r2SCAN+rVV10 predicts that a freestanding (011)-oriented ZrO2 thin film 12 cation layers thick, cut from the ferroelectric orthorhombic Pca2_1 phase (P along c, 1 F⁻ adsorbed on the P+ surface and 1 F substituting for O on the P− surface per 38 Å²) (remark: not checked against measurements; rough, as the bare film leaves this phase) has a reaction energy ΔEr of the bare film with HF, releasing H2O, per pair of charges placed on the faces (negative if exothermic) of -2.553 eV.

RPBE on rescaled r2SCAN geometries gives an isolated [010] nanowire with a diameter of 0.57 nm, made of orthorhombic TiSi2 (titanium disilicide) (Fddd) (a < b < c setting, 15 atoms per wire unit cell, composition Ti5Si10) (remark: partly reconstructed from the ideal cut) a smearing-broadened DOS(EF) for an in-gap Fermi level of 0.0154 states/(eV atom).

r²SCAN predicts that Ta at the coincidence interface of Mo(110) with TiN(001) (one solute atom per 0.84 nm², matched at 12:10 surface cells, rotated by 26.2°, TiN strained by -1.9% and -4.1%) (remark: this method missed its lab check; an idealized interface, with no sites tried inside the TiN; the fracture surfaces are metastable) has an effect of solute on work of separation, per solute atom, Rice-Wang (positive = cohesion-enhancing, negative = embrittling), TiN-side fracture surface carrying the solute of 5.07 eV and a solute effect on work of separation, ΔW_sep per unit area, solute on the TiN cleavage surface of 0.96 J m-2.

r²SCAN predicts that a Zn atom (bonded to 5 O; 3.55 Å from the defect) at an O vacancy holding one H (charge +1; as H on metal; the missing O was bonded to 2 In and 1 Zn; nearest metals In at 2.0 Å, In at 2.1 Å, Zn at 2.2 Å, Zn at 3.1 Å and Ga at 3.2 Å) in low-density a-InGaZnO4 (ρ = 5.24 g/cm³) (remark: such values missed their lab check; a learned potential made the glass) has a nuclear quadrupole coupling constant C_Q of ⁶⁷Zn of -27.9 MHz and an EFG tensor asymmetry of 0.13.

PBE0-D3(BJ)//ωB97X-D3(BJ) predicts that the addition MoO2Br2(g) + HCHO(g) → Mo(HCOO)(OH)Br2(g) (remark: not checked against measurements) has an enthalpy of the transition state at 298 K relative to the separated reactants for step 2 of 2 on the triplet pathway of 202.7 kJ mol⁻¹.

HSE predicts that Cr on Li's site in ferroelectric LiNbO3 (R3c) (with the pure elements as reservoirs) (remark: an unsure finite-size correction; a hybrid suits this metal reservoir poorly; not checked against measurements) has a formation energy in the +5 charge state with the Fermi level at the valence band maximum of -10.11 eV.

r2SCAN+rVV10 predicts that the band of the Ru-N stretch of NH bonded to C and Ru (one mode per cell) at the reacting site after the step aniline → NHPh* + H* (aniline dissociates at a bond to H) on clean Ru(0001) (lateral cell size 1.0 nm²) (remark: such values missed their lab check in r2SCAN+rVV10; the product may have lower forms) has a ν̃_harm of 349 cm^-1 and a vibrational wavenumber in the harmonic approximation with hydrogen exchanged for deuterium of 347 cm^-1.

detailed balance with unit sticking on RPBE//rev-vdW-DF2 gives SiH3CH3 adsorbed on Ni-terminated δ-Ni2Si(100) (axes b < a < c) (remark: the same calculation in rev-vdW-DF2 missed its lab check on binding energies) a log₁₀ of the desorption rate coefficient in s⁻¹ at 200 °C of 5.6, a log₁₀ of the desorption rate coefficient in s⁻¹ at 300 °C of 7.5 and a log₁₀ of the desorption rate coefficient in s⁻¹ at 400 °C of 8.7.

r2SCAN ΔSCF gives an In atom (with a share of the trapped electrons; neighbours O at 2.13, 2.15, 2.16 and 2.37 Å; nearest metal Zn at 2.78 Å; 2.76 Å from the defect) at an O vacancy holding one H (charge -1; as H on metal; the missing O was bonded to 2 In and 2 Zn; nearest metals In at 2.1 Å, Zn at 2.2 Å, Zn at 2.3 Å, In at 2.4 Å and In at 2.8 Å) in amorphous In-Ga-Zn oxide (In:Ga:Zn = 4:2:3) (remark: not checked against measurements; a learned potential made the glass; it may ionize in a larger cell; metals trap two of the electrons, and in HSE06 such forms are almost never as stable as charge +1; without the cell's charged background, about 0.2 eV higher per unit of positive charge) an In 3d core-level binding energy shift relative to the In average in the defect-free film of -0.99 eV.

HSE06 + Boltzmann transport with a constant mean free path gives tetragonal Pt5SnP (P4/mmm) (crystal structure from r2SCAN) (remark: not checked against measurements; the lattice has imaginary phonons at 295 K in one or more functionals) an orbital magnetoresistance with the field perpendicular to the current (three-axis average, field × mean free path = 100 T nm) of 0.61 %, an orbital magnetoresistance with the field perpendicular to the current (three-axis average, field × mean free path = 1000 T nm) of 26 %, a longitudinal orbital MR (three-axis average, field × mean free path = 100 T nm) of 0.34 % and a longitudinal orbital MR (three-axis average, field × mean free path = 1000 T nm) of 13 %.

r2SCAN+rVV10 predicts that the etch step F2(g) → F (on a further H) + F (on a further Si), with the surface's Si-H parted, which frees HF (the first reaction of F2 near the Si-Si back bond of (*Si)SiF3) on Si(111), with one H on each top Si atom (1.15 nm² cell) has a ΔZPE of reaction (separated reactants → product) of 0.06 eV.

r²SCAN predicts that F-substituted ZnO (P63mc, O-site dopant fraction 6.25%, dopant concentration 2.6×10²¹ cm⁻³) (periodically repeated neutral dopants, lattice constants fixed at the undoped r2SCAN values, no SOC) (remark: not checked against measurements) has a rigid-band Fermi level above the CBM of the pristine host at the same electron density of 1.769 eV and a Fermi-level density of states N(EF) for the same number of electrons in rigid host bands of 3.3e+21 per eV per cm³.

optB88-vdW//rev-vdW-DF2 gives F atom transfer from adsorbed TaF2 to the Si-terminated TaSi2(10-12) surface, leaving TaF* (remark: this method puts whole depositions too far uphill) a ΔrE for separately adsorbed species of -0.11 eV.

rev-vdW-DF2 predicts that I atom transfer from adsorbed Al(CH3)2ClI to the Al-terminated Al3Ta(110) surface, leaving Al(CH3)2Cl* (remark: this method missed its lab check; an earlier saddle may be higher; only an estimate, as no saddle converged) has a forward barrier Ea,fwd, referenced to the adsorbed reactant of 0.03 eV.

r2SCAN+rVV10 gives co-substituted antipolar Pbca-HfO2 with Y at a cation fraction of 3.12% and F at an anion fraction of 1.56% (stress-free, Hf31YO63F SQS supercell, one configuration) an effective coordination number of yttrium of 7.0, a mean bond length around Y of 2.245 Å, an effective coordination number of hafnium of 6.8, a mean bond length around Hf of 2.134 Å, an effective coordination number of oxygen of 3.5 and a mean bond length around O of 2.134 Å.

PBE0-D3(BJ)//ωB97X-D3(BJ) predicts that the gas-phase DEA channel CF3CH2OH + e⁻ → CF3CHOH⁻ (rearranged) + H (parent molecule: 2,2,2-trifluoroethanol) (remark: not checked against measurements) has a minimum energy thermochemically required for the reaction at 0 K of 1.60 eV.